Co<sub>3</sub>Ag<sub>2</sub>Al<sub>3</sub> (C2, monoclinic), neutral Al on the Ag site (next to 2 Ag, 6 Al and 4 Co), relative to the pure elements, supercell of 32 atoms | PET-OMat-S (machine-learned potential) | formation energy E<sub>f</sub>: -0.67 eV
NaTi5Se8 (C2/m), neutral Se interstitial, 28-atom cell, from the pure elements | rev-vdW-DF2 (remark: doubtful: it includes the strain energy of another functional's geometry) | formation energy E<sub>f</sub>: 0.95 eV